{"compound": "GaAlN2", "space_group": "P3m1", "system": "(11-20) surface, 9.4 Å film", "method": "SCAN", "calculated band gap [eV]": 2.70}
{"compound": "PtPdSe4", "space_group": "P21/c", "system": "(001) surface, 5.9 Å film", "method": "DFT (PBEsol)", "calculated band gap [eV]": 0.95}
{"compound": "ordered AlP0.5As0.5", "space_group": "R3m", "method": "PBE0@PBE", "calculated band gap [eV]": 2.69}
{"compound": "Ba2ZrHfO6", "space_group": "Fm-3m", "method": "HSE06@PBE", "calculated band gap [eV]": 5.21}
{"compound": "rock salt lithium hydride", "method": "DFT-LDA", "calculated band gap [eV]": 2.61}
{"compound": "Ge2CO2", "space_group": "I-4m2", "method": "PBE+D3(BJ)", "calculated band gap [eV]": 1.43}
{"compound": "Hg2SeTe", "space_group": "P3m1", "system": "(11-20) surface, 6.9 Å film", "method": "HSE06 hybrid DFT", "calculated band gap [eV]": 1.63}
{"compound": "ordered AlP0.5Sb0.5", "space_group": "R3m", "system": "(11-20) surface plane, 4.1 Å thick", "method": "DFT (PBEsol)", "calculated band gap [eV]": 1.80}
{"compound": "zinc blende gallium arsenide", "space_group": "F-43m", "system": "(110) surface plane, 4.1 Å thick", "method": "HSE06@PBE", "calculated band gap [eV]": 2.24, "experimental value": "bulk GaAs (sphalerite, F-43m): band gap = 1.43 eV (at Γ)"}
{"compound": "ordered Na0.5Li0.5Cl", "space_group": "R-3m", "system": "(11-20) surface plane, 5.6 Å thick", "method": "HSE06@PBE", "calculated band gap [eV]": 5.61}
{"compound": "InAuNiSn", "space_group": "P3m1", "method": "r2SCAN meta-GGA", "calculated band gap [eV]": 0.00}
{"compound": "TiGeO4", "space_group": "Cmmm", "system": "(010) surface, 12.9 Å film", "method": "PBE0", "calculated band gap [eV]": 3.72}